Simulation summary

crystal & space group & method & main component Vzz of the EFG tensor at Ca [×10²¹ V/m²] & Ca quadrupolar asymmetry parameter ηQ & magnitude of e²qQ/h at the Ca site [MHz] & highest NQR transition frequency for Ca [MHz] \\
\hline
Tl3Ca2CeSe6 & No. 12 & r2SCAN+rVV10 & 0.63 & 0.24 & 0.617 & 0.131 \\